DFT results

Crystal	Space group	Method	ΔEf [eV per atom]
NaVN2	P41212	r²SCAN	-0.91
La3Mg	#221	GGA-PBE	-0.03